First-principles data

Calculations on tetragonal ordered Ta2W0.5Mo2.5 (No. 123) with DFT-r2SCAN yield a lattice constant a of 3.203 Å, a lattice constant c of 16.05 Å, a density of 14.00 g/cm³, a mean distance to the nearest neighbour of 2.767 Å and a shortest distance between two atoms of 2.744 Å. Calculations on monoclinic AuPd (No. 12) with r2SCAN+SOC (remark: doubtful: the average over energy may be far from the value at the Fermi level itself, and can even change the other way) yield a density of states within about 0.4 eV of the Fermi level of 0.828 states/eV per atom. Calculations on monoclinic AgInSeTe (No. 9) with TASK yield an electron effective mass of 0.11 m_e. With BEEF-vdW, we obtain for a (110)-oriented cubic Mn2SbTi surface (No. 225) (4.2 Å film) (remark: doubtful) a density of states within about 0.2 eV of the Fermi level of 0.760 states/eV per atom, a spin polarisation near the Fermi level of -3.65 % and a largest spin moment on one atom of 2.152 μB. With DFT-HSE06, we obtain for tetragonal AlBa4 (No. 87) a computed band gap of 0.00 eV. With HSE03, we obtain for a neutral vacancy on the F sublattice (V_F) (site 3 of 3) in monoclinic chromium(V) fluoride (No. 15) (36-atom cell) a computed gap between filled and empty levels of 1.527 eV, a net spin moment of the cell of 7 μB and a largest spin moment on one atom of 1.653 μB. Calculations on a (010)-oriented monoclinic elemental silicon surface (No. 11) (3.8 Å film, hydrogen-capped) with DFT (LDA) yield an electron affinity of 2.87 eV. With rMS-RPBEl, we obtain for Pb substituting for Sn (Pb_Sn) in hexagonal PtSn2Ti6 (No. 189) (1 in 6) a substitution energy of 0.86 eV. Calculations on a neutral Ru vacancy in CaRu2P2 (I4/mmm) (25-atom cell, from the pure elements) with DFT-PBEsol yield a formation energy of 1.96 eV. With mBEEF, we obtain for Y substituting for W (Y_W) in D019 Ir3W (No. 194) (25% Y) a density of states within about 0.4 eV of the Fermi level of 0.439 states/eV per atom. With DFT-r2SCAN, we obtain for a neutral vacancy on the Ca sublattice (V_Ca) (next to 6 Cu and 6 P) in trigonal Ca3Cu2P4Zn2 (No. 164) (33-atom cell, from the pure elements) a formation energy of 3.82 eV. Calculations on a neutral vacancy on the Se sublattice (V_Se) (next to 2 In and 1 Sn) in triclinic InSe3Sn (No. 2) (30-atom cell, from the pure elements) with DFT-r2SCAN yield a formation energy of 1.21 eV.